Computed values

- unsupported (111) nanosheet comprising 6 cationic layers of orthorhombic Pca21-ZrO₂, P ∥ c, 1 × (OH⁻ at +P, H⁺ at −P), 2 Al_Zr + 1 V_O per 46 Å² cell, dopants in the +P surface cation layer: one-shot HSE06 on r2SCAN+rVV10 orbitals and geometries (remark: the same calculation in r2SCAN+rVV10 missed its lab check; includes a lasting rearrangement of the host) energy change on moving Al from the slab center to the given site (negative if downhill) -0.815 eV per Al
- free-standing (101) slab of tetragonal (P42/nmc) HfO₂ with 6 cation layers, indexed on a 3.6 × 3.6 × 5.2 Å cell, with 2 H2O taken up on each face, doped with 2 Al for Hf and 1 O vacancy per 45 Å² cell, dopants in the second cation layer at the face with the lower vacuum level before doping: r2SCAN+rVV10 (remark: this method missed its lab check; includes the doped film's leaving its phase) energy change on moving Al from the slab center to the given site (negative if downhill) -0.089 eV per Al